DFT results

Q: What does r²SCAN give for YPtAgAu (space group F-43m, cubic)?
A: The real dielectric function ε1(633 nm) is -10 and the Im(ε) at 633 nm is 6.0.

Q: What does r²SCAN give for CaMgPd2In4 (space group Amm2, orthorhombic)?
A: The real dielectric function ε1(633 nm) is -6.9 and the Im(ε) at 633 nm is 17.

Q: What does r²SCAN give for Ho2Mo2C3 (space group C2/m, monoclinic)?
A: The real dielectric function ε1(633 nm) is -0.75 and the Im(ε) at 633 nm is 15.

Q: What does r²SCAN give for Rh6IrPd (space group C2/m, monoclinic)?
A: The real dielectric function ε1(633 nm) is -36 and the Im(ε) at 633 nm is 32.

Q: What does r²SCAN give for Mg4Pd2CuAg (space group R-3m, rhombohedral)?
A: The real dielectric function ε1(633 nm) is -11 and the Im(ε) at 633 nm is 4.0.

Q: What does r²SCAN give for TiIr6Al5 (space group Immm, orthorhombic)?
A: The real dielectric function ε1(633 nm) is 6.6 and the Im(ε) at 633 nm is 16.

Task: estimate the r²SCAN result for TiMoCr4 (space group F-43m, cubic).
Answer: real dielectric function ε1(633 nm) 7.9 and Im(ε) at 633 nm 54

Task: estimate the r²SCAN result for Zr2NbGa (space group P4/mmm).
Answer: real dielectric function ε1(633 nm) -1.9 and Im(ε) at 633 nm 24

Q: What does r²SCAN give for Y2IrCu (space group P4/mmm, tetragonal)?
A: The real dielectric function ε1(633 nm) is -1.8 and the Im(ε) at 633 nm is 12.

Task: estimate the r²SCAN result for BaPt2Zn4 (space group P42/mnm).
Answer: real dielectric function ε1(633 nm) 1.5 and Im(ε) at 633 nm 24

Q: What does r²SCAN give for Nb2RuAl3 (space group P6_3/mmc, hexagonal)?
A: The real dielectric function ε1(633 nm) is -0.44 and the Im(ε) at 633 nm is 25.

Task: estimate the r²SCAN result for ZrNbAu (space group P4/nmm, tetragonal).
Answer: real dielectric function ε1(633 nm) 4.7 and Im(ε) at 633 nm 20